Computed values

* a-SiO2 with 4.1 Si-CH3 groups/nm², etch step (*O)3Si(CH3) + HF(g) + NH3(g) → (*O)3SiF + CH4(g) + NH3(g) (HF replacing CH3, with NH3 as the proton's relay), at the Si that starts bonded to O at 1.62, O at 1.64, O at 1.67 and C at 1.85 Å, whose 1.85 Å bond breaks, 1.45 nm² cell: RPBE//r2SCAN+rVV10 (remark: r2SCAN+rVV10 missed its lab check on barriers; a lower path may exist; may include the release of crowding strain; one patch of a glass that a learned potential made; one site of one small amorphous model) ΔE‡ relative to the adsorbed reactants 2.40 eV, E_TS (relative to separated reactants) 1.86 eV, transition-state energy relative to the adsorbed products 3.47 eV
* stepped Si(001)-(2×1) with rebonded SB steps, H-terminated except at the reaction site, reaction AsH3(g) → AsH2* + H* (dissociative adsorption) at two neighbouring rebonded atoms at a step's foot (bare Ge and bare Ge), 4.73 nm² cell: RPBE//r2SCAN+rVV10 (remark: r2SCAN+rVV10 missed its lab check on barriers) forward reaction barrier from the adsorbed state 0.19 eV, TS energy vs. separated reactants -0.20 eV, activation energy for the back reaction 1.46 eV
* H-covered Si(110), reaction SiH3CH3(g) + H* → SiH2CH3* + H2(g) (exchange with a surface group; the molecule's Si atom gives one of its own H atoms to the leaving group, and takes the surface's) at a surface Si atom, 1.25 nm² cell: rev-vdW-DF2//r2SCAN+rVV10 (remark: not checked against measurements; a lower path may exist) barrier height ΔE‡ referenced to the adsorbed reactant state 2.40 eV, energy of the transition state with respect to the infinitely separated reactants 2.17 eV, transition-state energy relative to the adsorbed products 2.34 eV, overall energy barrier including desorption (largest rise from any state to a subsequent one) 2.40 eV
* a-HfO2 (6.7 OH/nm²), reaction O-H* + WCl5 → O-WCl4* + HCl, 1.19 nm² cell: ωB97M-V//r2SCAN+rVV10 (remark: r2SCAN+rVV10 missed its lab check on barriers; a higher saddle may lie on the way; includes a rearrangement of the surface; one patch of a glass that a learned potential made; other bonds change too; the saddle may be that of another motion) transition-state energy relative to the adsorbed state 0.94 eV
* bare amorphous Al2O3 surface, ligand transfer O* + NbF5 → O-NbF4* + F*, which hands F to a top Al atom (originally bonded to 3 O), 1.11 nm² cell: HSE06-D3(BJ)//r2SCAN+rVV10 (remark: not checked against measurements; a higher saddle may lie on the way; a ligand has nearly transferred in the adsorbed state; one patch of a glass that a learned potential made; other bonds change too) intrinsic barrier from the adsorbed state 0.40 eV, largest cumulative energy rise between any state and a later one on the reaction pathway 0.40 eV
* amorphous Si3N4 with 4.3 NH2 and 4.3 NH per nm², etch step (*N)Si(OH)3 + H2O(g) → *NH + Si(OH)4(g) (H2O breaking the last Si-N back bond; once the site has reacted with 2 H2O), at the Si that starts bonded to O at 1.62, O at 1.64, O at 1.64 and N at 1.75 Å, whose 1.75 Å bond breaks, 1.16 nm² cell: HSE06-D3(BJ)//r2SCAN+rVV10 with a ωB97M-V cluster correction (remark: r2SCAN+rVV10 missed its lab check on barriers; its edge-sharing tetrahedra may be unusually reactive; one patch of a glass that a learned potential made; one site of one small amorphous model; the surface is metastable, as it has a lower form) ΔE‡ relative to the adsorbed reactants 1.73 eV, E_TS (relative to separated reactants) 1.26 eV, transition-state energy relative to the adsorbed products 2.33 eV
* clean W(110) surface, reaction SiMe2(nBu)(NMe2) → SiMe2(nBu)* + NMe2* (SiMe2(nBu)(NMe2) = butyl(dimethylamino)dimethylsilane), 1.13 nm² cell: RPBE//r2SCAN+rVV10 (remark: r2SCAN+rVV10 missed its lab check on barriers; a lower path may exist; crowded by its periodic images) transition-state energy relative to the adsorbed state 0.99 eV, apparent activation energy relative to the separated reactants 1.73 eV